Compound  Theory  Remark  Rh–P distance in the transition state, breaking bond [Å]  Modulus of the imaginary harmonic frequency of the transition structure on a rigid slab [cm⁻¹]  net atomic Bader charges summed over the adsorbate in the transition state [e]  ZPE difference between transition state and initial state [eV]
RhCl(PF3)* decomposition to RhCl* + PF3* on an Si-terminated MnP-type RhSi(011) slab with axes labelled so that b < a < c  rev-vdW-DF2  a much lower path may exist  3.75  27  -1.00  -0.01
RhCl(PF3)(a) → RhCl(a) + PF3(a), RhAl(110), Al/Rh termination  rev-vdW-DF2  -  3.08  15  -1.22  -0.01